Simulation summary

- Nb2W2Mo (#8), biaxially strained by -1.5% in the (001) plane: PET-OMat-S (machine-learned potential) E_strain 6.833 meV per atom, mean biaxial stress (tension positive) -4.350 GPa
- ordered Ga0.5Al0.5Sb (#8): DFT (PBE) unit-cell parameter a 6.373 Å, unit-cell edge length b 5.491 Å, unit-cell edge length c 6.311 Å, density 5.893 g/cc, avg. NN distance rNN 2.834 Å, conventional-cell β 119.8 deg
- Bi2TiAlO6 (#38): DFT (PBEsol) density 8.262 g/cc, avg. NN distance rNN 1.958 Å, unit-cell parameter a 7.731 Å, unit-cell edge length b 5.479 Å, unit-cell edge length c 5.587 Å, average Ti-site bond length (4 nearest neighbors) 1.953 Å
- MoFeIr2B2 (#31), biaxially strained by +2% in the (010) plane: DFT (PBEsol) cell volume per atom 11.4 A^3/atom
- MnFeNi6 (#123): DFT (PBEsol) cell volume per atom 10.7 A^3/atom
- ScGaAl2N4 (#156): DFT (PBE) density 3.922 g/cc, avg. NN distance rNN 1.943 Å, unit-cell parameter a 3.243 Å, unit-cell edge length c 10.45 Å, average Sc-site bond length (4 nearest neighbors) 2.056 Å
- Pb2HfTiO6 (#25): DFT (PBE) lowest zone-centre optic mode frequency (negative when imaginary) -45.35 1/cm
- ordered MgS0.5Se0.5 (#115), biaxially strained by +1.2% in the (001) plane: PET-OMat-S (machine-learned potential) E_strain 1.044 meV per atom, mean biaxial stress (tension positive) 0.546 GPa